Calculated properties

CuInP2S6-type monolayer of CuBiP2S6 at the transition state of uniform reversal with its dipole like the polar form's, polar form with dipole up, applied vertical field D/ε0, positive upward, atoms fixed by r2SCAN+rVV10 (remark: not checked against measurements) => energy relative to its polar form at -2 V/nm 179.39 meV per 10-atom cell, energy relative to its polar form at -1 V/nm 182.94 meV per 10-atom cell, energy relative to its polar form at -0.4 V/nm 185.15 meV per 10-atom cell, energy relative to its polar form at 0 V/nm 186.65 meV per 10-atom cell, energy relative to its polar form at 0.4 V/nm 188.18 meV per 10-atom cell, energy relative to its polar form at 1 V/nm 190.51 meV per 10-atom cell